Calculated properties

| formula | space group | method | mean Bader effective charge QB of La [e] | mean Bader effective charge QB of Ru [e] | mean Bader effective charge QB of Se [e] | mean Bader effective charge QB of S [e] |
|---|---|---|---|---|---|---|
| La4RuSeS2 | P2/m | r2SCAN+rVV10 | 1.54 | -1.83 | -1.40 | -1.46 |